Calculated properties

2×1-reconstructed Si0.5Ge0.5(100) surface, one F per dimer atom, etch step F(g) → F (on the site's own Ge), with the surface's Ge-F parted, and Si-F formed (the first reaction of F• near the Ge-Si back bond of (*Si)GeF3; once the site has reacted with 2 F2), at a site where one Ge atom starts bonded to F at 1.70, F at 1.74, F at 1.75, Si at 2.38 Å, 1.22 nm² cell | rev-vdW-DF2//r2SCAN+rVV10 (remark: not checked against measurements; its electronic state is in doubt; one random arrangement of the alloy) | reaction energy (from the separated reactants to the product) -3.86 eV
polar orthorhombic Pca2₁ ZrO2 with Al on an Zr site paired with a vacant O site at the 180° domain wall on (010), with the tetragonal pattern reversed and the polar layers in register, which is locally Pbca, charge +1, defect at (0, 0, 0) and (-0.25, -0.25, -0.25) of the non-polar parent's cell, 3-fold O site, one defect per 54 Å² of wall, wall moving with oxygen crossing the cation plane | PBEsol on r2SCAN+rVV10 geometries (remark: not checked against measurements; the defect partly reverses its neighbours; the defect changes its form as the wall passes; a layer can be half reversed, so the wall's places are only nominal; a lower form, in which an atom hops or much of the host moves, isn't counted; uncorrected for its images' field, which can attract the wall) | barrier for the wall to step through the defect (easier direction) 0.424 eV | barrier for the wall to step through the defect (harder direction) 0.584 eV | highest overall climb for the wall to pass the defect (easier direction) 0.973 eV | highest overall climb for the wall to pass the defect (harder direction) 1.278 eV
F on O's site in amorphous InGaZnO4 of low density (4.75 g/cm³) | HSE06 hybrid DFT (remark: a learned potential made the glass; not checked against measurements) | standard deviation over sites of the Fermi level, counted upwards from the conduction band minimum, at which the ion takes two electrons and parts into a neutral O vacancy and a distant ion (charge +1) 0.25 eV
aq. H2O2 oxidation of GeH2(SiH3)-SiH3 (Ge-Si bond, SiGe cluster model), 1 further explicit water, etchant at 1 mol/L, multistep oxidation | LC-ωPBE-D3(BJ)/SMD//B3LYP-D4 (remark: this method missed its lab check; the change with temperature is unreliable; ωB97M-V's barriers for Ge and SiGe are far above those from measured etch rates) | log10 of the Eyring rate per bond in s⁻¹ (80 °C, 1 mol/L of etchant) -11.0
the reaction RhH(CO)4* → Rh(CO)4* + H* on Rh(111) precovered with 6.0 CO per nm², 1.01 nm² cell | harmonic transition-state theory on RPBE//rev-vdW-DF2 (remark: a ligand is bound by another atom than usual; the layer rearranges into a higher form than its reference, and a lower one may exist) | log10 of the backward rate constant in s⁻¹ (300 °C, per site at unit coverages) 4.7
Zr in the symmetric tilt Σ3(111)/[1-10] GB of fcc Al, one solute atom per 0.83 nm² | DFT (PBEsol) (remark: only its sign in r2SCAN was checked against measurements; may depend on the cell's size) | Rice-Wang change in the work of separation per solute atom (negative if embrittling) (solute left where the cleavage finds it) 0.40 eV
am-Ga2O3, O atom (bonded to 3 Ga; 2.80 Å from the defect) at interstitial H (charge -1; as H on metal; nearest metals Ga at 1.6 Å, Ga at 1.8 Å, Ga at 2.8 Å, Ga at 2.8 Å and Ga at 3.0 Å) | r2SCAN meta-GGA (remark: such values missed their lab check; a learned potential made the glass; usually not the lowest form at this charge; includes a lasting rearrangement of the glass) | quadrupole coupling C_Q of ¹⁷O 4.89 MHz | field-gradient asymmetry η 0.18
parallel bilayer of CdI2-type ZnBr2 on SnSe2 midway between AbC AbC and AbC BcA stacking, sites lettered from the bottom, anions in capitals, strained to a common lattice | rev-vdW-DF2 (remark: not checked against measurements) | electrostatic potential step (vacuum above minus below) 95.0 mV
wurtzite gallium nitride, (S_N–H_i) defect complex, net spin 0 μB at charge +2 and 1 μB at charge +1 | HSE06 hybrid DFT (remark: one charge is never the lowest (negative U); the pair isn't bound at some charges; such values missed their lab check) | relaxation energy (charge +2, from the geometry of charge +1) 0.93 eV | Huang Rhys factor (charge +2, from the geometry of charge +1) 26 | effective phonon energy (charge +2, along the +2/+1 configuration coordinate) 32 meV | effective phonon energy (charge +1, along the +2/+1 configuration coordinate) 34 meV | emission width at 0 K (hole capture at charge +1) 0.45 eV
gas-phase dissociative electron attachment e⁻ + VEt3(OH) → VEt3 + OH⁻ | r2SCAN-D4//ωB97X-D3(BJ) (remark: not checked against measurements) | thermochemical threshold energy at 0 K 2.84 eV
Al2Ti (Cmmm, #65), Cl at a vacancy of Ti near Ti on Al's site, replacing one 4j Al atom, with the a axis shorter than b | RPBE + defect scattering theory (remark: not checked against measurements) | residual resistivity in the dilute limit (averaged over directions) 91.1 μΩ cm per at.%
amorphous In-Ga-Zn oxide (In:Ga:Zn = 1:3:6), Zn atom (bonded to 4 O; 3.38 Å from the defect) at interstitial H (charge -1; as H on metal; nearest metals Zn at 1.6 Å, Zn at 1.8 Å, Ga at 2.5 Å, Zn at 3.1 Å and Zn at 3.3 Å) | r2SCAN meta-GGA (remark: such values missed their lab check; a learned potential made the glass; usually not the lowest form at this charge) | quadrupole coupling C_Q of ⁶⁷Zn 19.4 MHz | field-gradient asymmetry η 0.71
Si2Cl6 adsorbed on Si-terminated CoSi2(111) precovered with 3.4 (Cp) per nm², 1.49 nm² cell | rev-vdW-DF2 (remark: the search may have missed a lower arrangement of the layer) | longest Cl-Si bond length within the adsorbate 2.05 Å | Si-Si bond length within the adsorbate 2.34 Å
La,Ta-codoped polar orthorhombic ZrO2 (Pca2₁) with 6.25% La and 6.25% Ta on the cation sites, (001) film at -2% biaxial strain, one quasi-random Zr28La2Ta2O64 cell, uniform polarization reversal with oxygen crossing the cation planes, through Pbcm | HSE06 on r2SCAN+rVV10 geometries | calculated band gap (at the transition state) 5.09 eV
m-zirconia, (C_O–Ca_Zr) defect complex, charge -1, spin 1/2, on the O site with 3 Zr at a mean 2.09 Å, about C1 symmetry, nucleus: Zr with 6 O at 2.05 to 2.31 Å and 1 C at 2.25 Å, 2.25 Å from the atom with the most spin | HSE06 hybrid DFT (remark: the isotropic part lacks core polarization) | axial ⁹¹Zr hyperfine coupling b (A∥ = a + 2b) -1.62 MHz
Si(100)-(2×1), with one H on each dimer atom, band of the skeletal bend at CH bonded to two C and Si (mixed with the Si-C stretch of CH bonded to two C and Si; bend of CH bonded to two C; the lower in wavenumber of 2 such; one mode per cell) at the reacting site after the step Si-H* + CoCp2 → Si-C5H5* + CoH(C5H5), 1.2 nm² cell | DFT (PBEsol) (remark: not checked against measurements; the product may have lower forms) | infrared intensity (per cell, field normal to the surface) 22 km/mol
reaction cyclo[CCHCHCHCH]* → CHCHCHCHC* on Al/Cu-terminated η2-CuAl(001) (axes b < c < a) | RPBE//rev-vdW-DF2 (remark: not checked against measurements) | reaction energy (each species adsorbed separately) 0.93 eV
sixfold-coordinated site on GaF3(01-12), reaction Ga* + F* + HBr(g) → GaBr* + HF(g) at a top Ga atom (originally bonded to 6 F), 2.01 nm² cell | rev-vdW-DF2//r2SCAN+rVV10 (remark: not checked against measurements) | reaction energy of the ligand's uptake -0.36 eV
CHCHCHCH adsorbed on the Hf/N termination of HfN(100) | RPBE//rev-vdW-DF2 (remark: the same calculation in rev-vdW-DF2 missed its lab check) | formation energy (against CH4(g) and H2(g)) 5.34 eV
gaseous Hf(NMe2)3(NSi2H6), name: tris(dimethylamido)(disilylamido)hafnium | ωB97X-D3(BJ) | Hirshfeld charge on the Hf atom 0.72 e | least positive Hirshfeld charge on one dimethylamido ligand -0.15 e | most positive Hirshfeld charge on one dimethylamido ligand -0.12 e | Hirshfeld charge on the disilylamido ligand -0.32 e
α-quartz SiO2(0001) with 9.7 geminal silanols per nm² and an OH-for-Cl exchange density of 6.3 nm⁻², one impact of a neutral 50 eV Ar atom, incident along the normal, on a line that passes 1.52 Å from Cl 0.7 Å above the top and 1.33 Å from O 2.2 Å below the top, slab at 0 K, depths below the host's highest atom, negative above it | r2SCAN molecular dynamics (remark: one trajectory, not a mean) | distance from the projectile to its nearest atom (at 441.3 fs) 2.42 Å
reaction Cu(P(CH3)3)(acac)* → Cu(acac)* + P(CH3)3* on Al-terminated θ-CuAl2(001) precovered with 1.6 acac per nm², 1.83 nm² cell, acac: acetylacetonate | rev-vdW-DF2 (remark: the saddle has no imaginary mode on a rigid slab; the surface itself rearranges) | Cu-P distance in the transition state (breaking bond) 3.09 Å | net Bader charge on the adsorbate in the transition state -3.29 e | zero-point correction to the forward barrier -0.01 eV
α-Ga2O3 (R-3c) doped with Ta on 3.12% of the Ga sites (1.3×10²¹ cm⁻³), periodic array of neutral dopants, at the undoped r2SCAN lattice, site symmetry 1, no spin-orbit coupling | TASK on r2SCAN geometries (remark: the same calculation in HSE06 missed its lab check; another form is close in energy, and other methods may prefer it; dopant states pin the Fermi level, so the carrier count is an estimate) | optical effective mass (undoped host with as many electrons in rigid bands) 0.400 m_e | unscreened plasma energy (undoped host with as many electrons in rigid bands) 1.62 eV
gaseous ZnI2, name: zinc diiodide | G0W0@ωB97X-D3(BJ)//ωB97X-D3(BJ) (remark: not checked against measurements) | binding energy of occupied level 2 (counted from the highest, with levels of like energy grouped) 10.4 eV | binding energy of occupied level 3 (counted from the highest, with levels of like energy grouped) 11.1 eV | binding energy of occupied level 4 (counted from the highest, with levels of like energy grouped) 12.6 eV | binding energy of occupied level 5 (counted from the highest, with levels of like energy grouped) 18.4 eV | binding energy of occupied level 6 (counted from the highest, with levels of like energy grouped) 18.5 eV | binding energy of occupied level 7 (counted from the highest, with levels of like energy grouped) 21.0 eV